First-principles data

Compound, Symmetry, Theory, Remark, Heat of formation [eV atom⁻¹]
NbO4Tl3, "Imm2, orthorhombic", optB88-vdW, doubtful: it includes the strain energy of another functional's geometry, -1.71